Calculated properties

Task: estimate the RPBE//rev-vdW-DF2 result for a layer of adsorbed C5H5 on a Mo(111) slab (simulation cell of 1.55 nm² in the surface plane) (remark: not checked against measurements).
Answer: average formation energy per adsorbate at a coverage of 5.2 nm⁻², relative to gas-phase CH4 and H2 6.83 eV